HSE predicts that the (010) surface of Cr2O3 (Immm) (5.8 Å film) (remark: not the ground state) has a max. atomic spin moment m_s of 2.879 μB.
r²SCAN gives a (110) thin film of intermetallic MgSc3In2 (thickness ≈ 8 Å, Al substituted for the outermost In) a DOS within ~0.2 eV of E_F of 1.128 states/eV per atom.
r²SCAN predicts that Cu2HgSiS4 (I-42m) (remark: without LO-TO splitting) has a highest-frequency Γ mode without LO–TO splitting of 504 1/cm.
r²SCAN+rVV10 gives intermetallic HfTa5Mo4(110) surface (P4/mmm) (slab thickness = 9.1 Å) a work function Φ of 4.69 eV.